First-principles data

ZrC (zirconium carbide), film, in (110) orientation,, thickness ≈ 8 Å, Ti substituted for the outermost Zr | DFT-PBEsol | calculated bandgap: 0.00 eV
orthorhombic WP2 (tungsten diphosphide) (Cmc2_1), (010) face, 16.7 Å thick film | DFT-PBEsol | work function: 4.97 eV
trigonal WSiC2 (P3m1), antimony dopant on a tungsten site (site 1 of 2), 1 out of 8 | DFT-PBEsol | DOS within ~0.4 eV of E_F: 0.298 states/eV per atom
monoclinic ZnCd2S3 (C2) | DFT-PBEsol | heat of formation: -0.70 eV atom⁻¹
rhombohedral RuZrN2 (R-3m) | DFT-PBEsol | mean atomic volume: 10.3 A^3/atom
CeRu2Si2 (I4/mmm) | DFT-PBEsol (remark: doubtful) | DOS within ~0.2 eV of E_F: 1.162 states/eV per atom | degree of spin polarisation around E_F: 21.57 %
MgZnO2 (R3m), (11-20) surface, 9.8 Å film | DFT-PBE | ionisation energy: 5.55 eV
AlN (aluminum nitride), neutral vacant nitrogen site, 36-atom supercell | DFT (LDA) (remark: doubtful: the moment doesn't fit the electron count, so bands are partly filled on this k-mesh) | cell spin magnetic moment: 0.558 μB | largest local spin magnetic moment μ_spin: 0.131 μB